First-principles data

At the TPSS level, Mg12S10TeSe (space group C2, no. 5) (remark: doubtful: it includes the strain energy of another functional's geometry) shows a Mg6S5Se–Mg6S5Te mixing energy (C222 endmembers as reference) of 0.958 meV per atom.